Computed values

Crystal	System	Method	Remark	Result
silicon (100)-(2×1) surface in which every dimer carries one OH group and one hydrogen atom (OH always on the same side of the row)	reaction O-H* + Ru(tmm)(CO)3 → O-Ru(CO)3(tmm·H)* (Ru(tmm)(CO)3 = tricarbonyl(trimethylenemethane)ruthenium), cell footprint 1.18 nm², gas pressure set to 10 Pa	transition-state theory on HSE06-D3(BJ)//r2SCAN+rVV10	r2SCAN+rVV10 missed its lab check on sticking probabilities; the product can fall back, so it assumes a further step that takes 1 s	log10(r_net / s⁻¹) per site at 150 °C, competing reactions neglected -8.5; log10(r_net / s⁻¹) per site at 250 °C, competing reactions neglected -9.5; log10(r_net / s⁻¹) per site at 350 °C, competing reactions neglected -10.2; log10(r_net / s⁻¹) per site at 450 °C, competing reactions neglected -10.7
clean distorted cubic-phase TaN(100)	reaction Mo(C6H6)2 → Mo(C6H6)* + C6H6*, supercell area of 1.54 nm²	optB88-vdW//r2SCAN+rVV10	not checked against measurements; a structure isn't fully relaxed; its electronic state is in doubt; the ideal slab's distortion is peculiar to this cell	ΔE_rxn (separated reactants → adsorbed products) -3.78 eV
pristine W(110)	reaction SiH2(NEt2)2 → SiH2(NEt2)* + NEt2* (SiH2(NEt2)2 = bis(diethylamino)silane) at a full inhibitor layer of butanethiol (bound by BuSH → C4H9S* + ½ H2; 6.1 per nm²), less one molecule per cell,, cell footprint 1.48 nm², gas pressure set to 10 Pa	transition-state theory on rev-vdW-DF2//r2SCAN+rVV10	not checked against measurements; from a constrained structure, not a true saddle; the final products' energy is unknown; the inhibitors move aside, over an unknown barrier; the reference layer relaxed to a lower form; the top may be a constrained point on the way into the layer; with estimated vibrations	log10(r_net / s⁻¹) per site at 150 °C, competing reactions neglected -40.3; log10(r_net / s⁻¹) per site at 250 °C, competing reactions neglected -33.2; log10(r_net / s⁻¹) per site at 350 °C, competing reactions neglected -28.4
OH-terminated wz-CoO(0001), 5.7 bridge-bonded OH per nm², a model for cobalt's native oxide	reaction Ru(tmm)(CO)3 → C7H5O3Ru* + H* (by C-H scission, and then H2O leaves to the gas; Ru(tmm)(CO)3 = tricarbonyl(trimethylenemethane)ruthenium) at a full inhibitor layer of aniline (bound by aniline + OH* → C6H6N* + H2O; 3.6 per nm²), less one molecule per cell,, cell footprint 1.40 nm², gas pressure set to 10 Pa	transition-state theory on HSE06-D3(BJ)//r2SCAN+rVV10	not checked against measurements; an unconfirmed saddle; other bonds change too; with estimated vibrations	log10 of the rate constant of the reverse reaction in s⁻¹ at 250 °C 12.0